1. Cd1 Hg2 Se1 Te2 (Imm2), neutral tellurium interstitial, 30-atom cell: r2SCAN maximum atomic displacement in the host lattice 1.441 Å
2. ordered Ba0.75Sr0.25Mg (P4/mmm), neutral hydrogen interstitial, 32-atom cell: r2SCAN maximum atomic displacement in the host lattice 0.096 Å